Simulation summary

r²SCAN run on ScZr3Si5Sb (space group Cmcm, #63) finished: total magnetic moment per atom = 0.0 μ_B/atom
r²SCAN+rVV10 run on SrS2 (space group Pa-3) finished: total magnetic moment per atom = 0.0 μ_B/atom
r²SCAN+U run on Mg17Ni18RhO36 (space group P-1, #2) finished: total magnetic moment per atom = 0.0 μ_B/atom
r²SCAN run on NiSc8In22TcS48 (space group R3, #146) (remark: the magnetic order is undecided) finished: total magnetic moment per atom = 0.0 μ_B/atom
PBEsol run on YMgF5 (space group C2/c, #15) finished: total magnetic moment per atom = 0.0 μ_B/atom
r²SCAN run on Zn7Ge(SH)16 (space group C2, #5) finished: total magnetic moment per atom = 0.0 μ_B/atom
r²SCAN+U run on ZnMn3TeO10 (space group P42nm, #102) finished: total magnetic moment per atom = 0.0 μ_B/atom
r²SCAN+rVV10 run on Sc6Cu2O (space group P21/c, #14) finished: total magnetic moment per atom = 0.0 μ_B/atom